crystal, symmetry, theory, result, measured
hexagonal InNbS2, P-6m2, r2SCAN+rVV10, crystallographic density Dx 5.53 g cm⁻³; signed distance to the hull of all other phases (positive above) -22 meV atom⁻¹; cohesive energy (E_coh) 4.95 eV/atom; total DOS at the Fermi energy 0.35 per eV per atom, -
Sr2SiS4, P21, r2SCAN+rVV10, crystallographic density Dx 3.26 g cm⁻³; signed distance to the hull of all other phases (positive above) -65 meV atom⁻¹; cohesive energy (E_coh) 4.84 eV/atom, "Sr2SiS4 (monoclinic, P21/m): density 3.18 g/cm³ (direct density measurement)"
hexagonal La10Sn3Te3, P-62m, r²SCAN, crystallographic density Dx 6.61 g cm⁻³; signed distance to the hull of all other phases (positive above) 23 meV atom⁻¹; cohesive energy (E_coh) 4.58 eV/atom; total DOS at the Fermi energy 0.66 per eV per atom, -
Ba2Ir3O8, R-3m, r²SCAN, crystallographic density Dx 8.19 g cm⁻³; signed distance to the hull of all other phases (positive above) 78 meV atom⁻¹; cohesive energy (E_coh) 5.25 eV/atom; total DOS at the Fermi energy 0.48 per eV per atom, -
rock-salt KCl, Fm-3m, r2SCAN+rVV10, crystallographic density Dx 2.04 g cm⁻³; signed distance to the hull of all other phases (positive above) -344 meV atom⁻¹; cohesive energy (E_coh) 3.41 eV/atom, "density 1.984 g/cm³ (cubic, specific gravity), cohesive energy 3.21 eV per atom"
tetragonal CuGdLiTe4, P4/nmm, r²SCAN, crystallographic density Dx 6.48 g cm⁻³; signed distance to the hull of all other phases (positive above) 53 meV atom⁻¹; cohesive energy (E_coh) 3.49 eV/atom; total DOS at the Fermi energy 0.23 per eV per atom, -
orthorhombic CaIrSn2, Cmcm, optB86b-vdW, crystallographic density Dx 8.81 g cm⁻³; signed distance to the hull of all other phases (positive above) -44 meV atom⁻¹; total DOS at the Fermi energy 0.38 per eV per atom, -
ZnV2O4, I41/a, r2SCAN+U, crystallographic density Dx 5.16 g cm⁻³; signed distance to the hull of all other phases (positive above) -46 meV atom⁻¹, "ZnV2O4 (spinel, Fd-3m): density 5.16 g/cm³ (X-ray density)"
monoclinic BiO3Sr, -, r²SCAN, crystallographic density Dx 7.38 g cm⁻³; signed distance to the hull of all other phases (positive above) -4 meV atom⁻¹; cohesive energy (E_coh) 4.49 eV/atom, -
hexagonal gadolinium trihydroxide, -, r²SCAN, crystallographic density Dx 5.51 g cm⁻³; signed distance to the hull of all other phases (positive above) -28 meV atom⁻¹; cohesive energy (E_coh) 4.86 eV/atom, density 5.56 g/cm³
orthorhombic HoPt, Pnma, r²SCAN, crystallographic density Dx 13.93 g cm⁻³; signed distance to the hull of all other phases (positive above) -95 meV atom⁻¹; total DOS at the Fermi energy 0.52 per eV per atom, -
TiMn2Al5, I4/mmm, r²SCAN, crystallographic density Dx 4.18 g cm⁻³; signed distance to the hull of all other phases (positive above) -7 meV atom⁻¹; cohesive energy (E_coh) 4.03 eV/atom; total DOS at the Fermi energy 0.28 per eV per atom, -